First-principles data

With PBE, we obtain for the (100) face of tetragonal ordered Sn0.5Ge1.5Pb (space group I-4m2) (slab thickness = 9.0 Å) an average nearest-neighbour interatomic distance of 2.751 Å, a distance between the top and bottom atomic planes of the slab of 7.672 Å and a min. internuclear distance of 2.675 Å.
With PBEsol, we obtain for a sheet of Sn3GeTe2S2Se4 an average nearest-neighbour interatomic distance of 2.610 Å, a thickness excluding van der Waals radii of 3.526 Å, a cell parameter a of 7.410 Å, a lattice constant b of 13.16 Å, a mean interatomic distance between sulfur and its 3 nearest neighbouring atoms of 2.552 Å and a mean interatomic distance between tellurium and its 3 nearest neighbouring atoms of 2.900 Å.